First-principles data

We ran r2SCAN meta-GGA on intermetallic Zr2TaMo3 (P2/m) and found that its theoretical energy gap is 0.00 eV. When Ca3PbS4 (calcium lead sulfide) (P4/mmm) is calculated with TASK, the electron band mass is 0.22 m₀. When In2Te (indium telluride) (R-3m) is calculated with MACE-MPA-0 (machine-learned potential), the cell volume per atom is 32.9 Å3/atom. We ran r2SCAN meta-GGA on ordered Ba0.5Sr0.5BiBS4 (Cm) and found that its average bond length from Ba to its 9 closest atoms is 3.328 angstrom and its average bond length from Sr to its 9 closest atoms is 3.267 angstrom. When CuAuS4Cl2 (C2) is calculated with rVV10, the formation energy from the elements is -0.32 eV per atom. When ZnAlInTiO6 (R3) is calculated with MACE-MPA-0 (machine-learned potential), the VRH shear modulus G is 59.79 GPa, the VRH-averaged elastic modulus E is 156.0 GPa, the c11 is 240.7 GPa, the c12 is 109.0 GPa, the c13 is 65.14 GPa and the c33 is 239.5 GPa. When Ti2NbRh3 (P4/mmm) is calculated with SevenNet-l3i5 (machine-learned potential) (remark: without LO-TO splitting), the top zone-centre optical mode is 247 1/cm. We ran vdW-DF-cx on ScSe (scandium selenide) (P63/mmc) and found that its electronic DOS in a window of about ±0.2 eV centered on the Fermi energy is 0.464 states/eV per atom.